{"compound": "amorphous SiO2 bearing 4.1 OH groups per square nanometer", "system": "C atom (in C6H6N; bonded to H and 2 C; one of 5 alike) of the adsorbed product of the step OH* + aniline → NHPh* + H2O, coverage 0.69 per nm²", "method": "r2SCAN+rVV10", "remark": "one small patch, and a learned potential made the glass; the surface is metastable, as it has a lower form; the product may have lower forms", "C-H bond distance [Å]": 1.08, "interatomic distance between bonded C atoms [Å]": 1.39, "z − z(top heavy atom of the adsorbate-free surface) [Å]": -0.5}